First-principles data

Q: What does HSE06 give for interstitial O near the interface of HfO2/SiO2 on Si0.5Ge0.5(001) strained to Si (0.1 Å into the amorphous SiO2 from interface 1, the upper (001) face of Si0.5Ge0.5 against SiO2, bonded to 2 Si at charge 0, bonded to 2 Si at charge -2) (remark: one site in one model; one charge is only metastable; the defect moves or rebonds away from this site; not converged with the cell's size; this method missed its lab check; includes rebonding)?
A: The defect level above the Si0.5Ge0.5 VBM for a change of charge from -1 to 0 with atoms frozen in the initial-state geometry is 0.42 eV, the reorganisation energy released in charge state 0 after vertical charge transition from -1 is 1.45 eV and the configuration-coordinate difference ΔQ between the 0 and -1 charge states is 19.8 amu^½ Å.